First-principles data

Compound  Space group  Case  Method  Remark  Result
amorphous In-Ga-Zn-O (In:Ga:Zn = 3:2:1)  -  Ga atom (bonded to 4 O; 3.69 Å from the defect) at interstitial H (charge -1; as a hydroxyl; nearest metals In at 2.6 Å, Zn at 2.6 Å, In at 2.7 Å, Ga at 2.8 Å and Ga at 3.0 Å)  LAK on r²SCAN geometries  such values missed their lab check; a learned potential made the glass; it may ionize in a larger cell; metals trap two of the electrons, and in HSE06 such forms are almost never as stable as charge +1  ⁷¹Ga QCC (C_Q) 16.1 MHz
bare NiAl(110)  -  ordered monolayer of the carboxylic acid C13H10O2 (R-COOH → RCOO* + ½ H2, R = biphenyl-4-yl), 4.33 molecules per nm², 2 per cell  rev-vdW-DF2  -  mean number of adsorbate–substrate bonds 2 per molecule; avg. bond length, adsorbate O to substrate Al 1.89 Å
beta-Si3N4 (0001) surface bearing 6.0 NH2 and 6.0 NH per nm²  -  etch step (*N)2(*NH)Si(NH2) + HCl(g) + H2O(g) → (*N)2(*NH)SiCl + H2O(g) + NH3(g) (HCl replacing NH2, with H2O as the proton's relay), surface area of 1.50 nm² per cell  transition-state theory on r²SCAN+rVV10  this method missed its lab check on barriers; a higher saddle may lie on the way; the saddle covers only a later part of the step  common logarithm of the elementary-step rate constant in s⁻¹ at 25 °C, referenced to the adsorbed state -21.3; common logarithm of the elementary-step rate constant in s⁻¹ at 250 °C, referenced to the adsorbed state -6.3; common logarithm of the elementary-step rate constant in s⁻¹ at 600 °C, referenced to the adsorbed state 1.9
zinc blende ZnS  F-43m  Er incorporated on the Zn sublattice (Er(Zn))  DD-RSH-CAM  a charge may not be stable; the carriers may be the host's own; this method missed its lab check; 4f levels left out  (-1/+1) CTL above the VBM 4.03 eV; (-1/+1) CTL below the CBM 0.06 eV
amorphous In-Ga-Zn-O (In:Ga:Zn = 1:4:1)  -  Ga atom (bonded to 4 O at 1.82 to 1.86 Å) (the 2nd highest in coupling of 3 such), melt-quench model no. 5, without defects  r2SCAN  such values missed their lab check; a learned potential made the glass  ⁷¹Ga QCC (C_Q) 13.1 MHz; asymmetry ηQ of the quadrupole coupling tensor 0.24
amorphous In-Ga-Zn oxide (In:Ga:Zn = 2:1:3)  -  O atom (neighbours Zn at 2.04 Å (which has 4 O), In at 2.19 Å (5 O), In at 2.22 Å (5 O), Zn at 2.27 Å (4 O); 3.88 Å from the defect) at interstitial H (charge -1; as H on metal; nearest metals In at 1.9 Å, In at 2.0 Å, In at 3.0 Å, Zn at 3.5 Å and Zn at 3.6 Å)  HSE06 on r²SCAN geometries  such values missed their lab check; a learned potential made the glass; usually not the lowest form at this charge; includes a lasting rearrangement of the glass  ¹⁷O quadrupole coupling C_Q (eQV_zz/h) 3.14 MHz; asymmetry ηQ of the quadrupole coupling tensor 0.70
Hf0.5Zr0.5O2, tetragonal, S.G. P42/nmc, cation sites 9.38% Sc and 9.38% P  -  stress-free, Hf13Zr13Sc3P3O64 SQS supercell, one configuration  r²SCAN+rVV10  the tetragonal cell is distorted, and is tetragonal only on average  cell volume normalized per cation site 33.19 Å3
amorphous In-Ga-Zn-O (In:Ga:Zn = 4:1:1)  -  In atom (bonded to 6 O; 3.53 Å from the defect) at interstitial H (charge -1; as a hydroxyl; nearest metals Zn at 2.4 Å, In at 2.6 Å, In at 2.7 Å, In at 3.0 Å and In at 3.3 Å)  LAK on r²SCAN geometries  such values missed their lab check, which had only other elements; a learned potential made the glass; metals trap two of the electrons, and in HSE06 such forms are almost never as stable as charge +1; includes a lasting rearrangement of the glass  ¹¹⁵In NQCC (C_Q) 176 MHz